DFT results

| formula | symmetry | case | functional | remark | result |
|---|---|---|---|---|---|
| In2SSe2 | Imm2 | - | PET-OMAD-S (machine-learned potential) | without LO-TO splitting | highest zone-center phonon frequency 332 cm-1 |
| Nb3Au2 | No. 139 | +1.5% [100] uniaxial strain | r2SCAN | - | lowest optical phonon at the zone centre (negative if imaginary) 88.95 cm⁻¹ |
| ordered Sn0.1Si0.9 | No. 44 | - | HSE06 | doubtful | calculated smallest direct gap 0.867 eV |
| MoRu | No. 51 | - | PBEsol | - | volume 14.3 Å³/atom |
| MgSc2Se4 | I-42m | on the lattice of MgAl2Se4 | GAM | - | static dielectric constant 8.9 |
| ordered Hf0.2Zr0.8Se2 | No. 164 | +3% [11-20] uniaxial strain | r2SCAN+rVV10 | without LO-TO splitting | highest zone-center phonon frequency 259 cm-1 |
| YAlSi | No. 109 | - | PBEsol | - | calculated band gap 0.00 eV |
| ScTa2Ga4 | No. 139 | - | MS2 | - | volume 17.0 Å³/atom |